HSE06 run on rhombohedral Sc2PSe (No. 166) finished: calculated band gap = 0.00 eV
PBEsol run on orthorhombic SrBaSb2O7 (No. 38) (remark: doubtful: the cell and its end members may not have kept one structure) finished: alloy formation enthalpy from the Cmcm parent compounds Sr2Sb2O7 and Ba2Sb2O7 = 4.308 meV atom⁻¹
r2SCAN run on rhombohedral Ga2In3As4Sb (No. 160), point defect Hg_Ga (site 2 of 2), 1-in-8 replacement (remark: doubtful) finished: substitutional energy = 1.11 eV
PBEsol+DMFT run on orthorhombic Ni7Pd3Fe2 (No. 65) finished: maximum long-time d-shell magnetic moment in the paramagnetic phase = 2.730 μB, instantaneous d-shell moment (maximum over sites) = 2.893 μB